DFT results

| Formula | Space group | System | Functional | Defect formation enthalpy ΔH<sub>f</sub> [eV] |
|---|---|---|---|---|
| PrBi<sub>2</sub>O<sub>4</sub>I | P4/mmm, no. 123 | V<sub>O</sub><sup>0</sup> center, 32-atom cell, from the pure elements | MACE-MPA-0 (machine-learned potential) | 3.51 |